Simulation summary

Calculations on Sn on the Al site at the (101)[010] symmetric tilt grain boundary in θ-CuAl2 (substitutional at the most open Al site, one solute per 0.92 nm²) with DFT (r2SCAN) (remark: not checked against measurements; a lower structure of the clean boundary exists) yield a segregation energy from a substitutional site in bulk CuAl2 (negative if bound) of -0.38 eV.